An O atom (neighbours Ga at 1.87 Å (which has 4 O), Zn at 2.08 Å (4 O), In at 2.18 Å (6 O), In at 2.40 Å (6 O); 2.6 Å from the defect) at an O vacancy (charge +2; the missing O was bonded to 1 In and 2 Ga; nearest metals In at 2.4 Å, Ga at 2.4 Å, Zn at 2.7 Å, Zn at 2.8 Å and Zn at 3.0 Å) in amorphous In-Ga-Zn oxide (In:Ga:Zn = 1:2:1) was studied in LAK ΔSCF on r2SCAN geometries (remark: not checked against measurements; a learned potential made the glass; without the cell's charged background, about 0.2 eV higher per unit of positive charge), where its core-level O 1s binding-energy shift (relative to its element's mean in the defect-free film) equals 0.07 eV. Within PBEsol ΔSCF on HSE06 geometries, an O atom (bonded to 4 Hf at 2.11 to 2.32 Å; 2.5 Å from the defect's centre; 2.5 Å into the monoclinic HfO2 from the interface) at an O vacancy (charge 0; 3.5 Å into the monoclinic HfO2 from the interface) in a stack of amorphous SiO2 with a monoclinic HfO2(001) overlayer (remark: atoms' shifts narrowly missed their lab check; one small model of the interface) is found to have a core-level O 1s binding-energy shift (relative to the same atom without the defect) of 0.14 eV, an initial-state part of the O 1s shift (relative to the same atom without the defect) of 0.22 eV and a final-state (screening) part of the O 1s shift (relative to the same atom without the defect) of -0.08 eV. Within r2SCAN ΔSCF on HSE06 geometries, an O atom (bonded to 1 H at 0.97 Å, 1 Si at 1.70 Å and 1 In at 2.23 Å; bonded to the added H; 0.6 Å into the amorphous SiO2 from the interface) at N on O's site with added H (charge +6; 0.2 Å into the amorphous InGaZnO4 from the interface) in a stack of SiO2 on InGaZnO4 (both amorphous, model 2) (remark: atoms' shifts narrowly missed their lab check; one small model of the interface; includes a wider rearrangement of the stack; an unsure alignment) is found to have a core-level O 1s binding-energy shift (relative to the same atom without the defect) of 3.41 eV. An O atom (of a hydroxyl; neighbours Ga at 1.87 Å (which has 4 O), In at 2.19 Å (6 O); H at 0.989 Å; 0.99 Å from the defect) at interstitial H (charge -1; as a hydroxyl; nearest metals Ga at 2.5 Å, In at 2.7 Å, In at 2.8 Å, In at 3.0 Å and Ga at 3.0 Å) in non-crystalline In–Ga–Zn oxide with [In]:[Ga]:[Zn] = 2:3:1 was studied in HSE06 ΔSCF on r2SCAN geometries (remark: a learned potential made the glass; it may ionize in a larger cell; metals trap two of the electrons, and in HSE06 such forms are almost never as stable as charge +1; without the cell's charged background, about 0.2 eV higher per unit of positive charge), where its core-level O 1s binding-energy shift (relative to its element's mean in the defect-free film) equals 0.66 eV.